DFT results

We ran vdW-DF-C09 on Pd2Ge (P63/mmc, #194) (remark: doubtful: it includes the strain energy of another functional's geometry) and found that its formation energy is -0.39 eV per atom.